Task: estimate the r²SCAN result for FeMn6Pd [Pmm2] (remark: doubtful: it includes the strain energy of another functional's geometry).
Answer: formation energy per atom 0.4 eV per atom

Task: estimate the LDA result for CdO4Sn2Zn [Cmmm].
Answer: formation energy per atom -1.3 eV per atom

Task: estimate the LDA result for Ag4CdHgBr8 [Amm2].
Answer: formation energy per atom -0.6 eV per atom

Q: What does HSE give for Hg2Mg2SnTe5 [R3m] (remark: doubtful: it includes the strain energy of another functional's geometry)?
A: The formation energy per atom is -0.5 eV per atom.

Q: What does r2SCAN+rVV10 give for Ca2CuGeNi3Si [P3m1]?
A: The formation energy per atom is -0.4 eV per atom.

Q: What does vdW-DF-C09 give for Al6Rh5Ru [Cmmm]?
A: The formation energy per atom is -1.0 eV per atom.

Task: estimate the rev-vdW-DF2 result for S5TeW2Zr [Cm].
Answer: formation energy per atom -0.9 eV per atom

Task: estimate the GGA-PBEsol result for CrHf2N4Ti [Imma].
Answer: formation energy per atom -1.6 eV per atom

Task: estimate the PET-OMAD-S (machine-learned potential) result for Ag4SnSr [F-43m].
Answer: formation energy per atom -0.2 eV per atom

Task: estimate the r²SCAN result for AsCuGa2S2 [I-4m2].
Answer: formation energy per atom -0.6 eV per atom

Q: What does r2SCAN+SOC give for Al3GaHf2 [R-3m]?
A: The formation energy per atom is -0.5 eV per atom.

Q: What does GGA-PBEsol give for BiFeO6Ti2 [I4mm] (remark: doubtful)?
A: The formation energy per atom is -2.2 eV per atom.

Task: estimate the RPA@r2SCAN result for Ag2C2N2SSe [Pm] (remark: doubtful: it includes the strain energy of another functional's geometry).
Answer: formation energy per atom 0.3 eV per atom

Task: estimate the GGA-PBEsol result for FeNi3S4 [P-43m].
Answer: formation energy per atom -0.5 eV per atom

Q: What does GGA-PBEsol give for CLu2N2O2 [P63/mmc]?
A: The formation energy per atom is -2.2 eV per atom.

Q: What does r²SCAN give for HfN4ScTi2 [P2/m]?
A: The formation energy per atom is -2.0 eV per atom.